hydroxylated α-cristobalite SiO₂(101) (single silanols, 4.9 OH/nm²), O atom (in C2H5Cl2HfO2; bonded to C and Hf; accepting an H bond from O) of the adsorbed product of the step O-HfCl3* + glycol → O-HfCl2(OCH2CH2OH)* + HCl (earlier: HfCl4 binds at O-H and loses Cl as HCl), θ = 0.61 nm⁻² | r2SCAN ΔSCF on r2SCAN+rVV10 geometries (remark: its lab check passed, but had no case like this; the product may have lower forms) | core-level O 1s binding energy (from the vacuum level of the adsorbate-free surface, calibrated to one measured line): 537.47 eV | core-level O 1s binding-energy shift (relative to the substrate's own line): -0.50 eV | initial-state part of the O 1s shift (relative to the substrate's own line): 0.06 eV | final-state (screening) part of the O 1s shift (relative to the substrate's own line): -0.56 eV